Task: estimate the r2SCAN result for Sn on Si's site next to interstitial F in diamond cubic Si in Fd-3m (charge -1, C3v symmetry).
Answer: bond length F-Si (at the defect, 64-site cell, one k-point) 1.804 Å and net spin moment 0 μB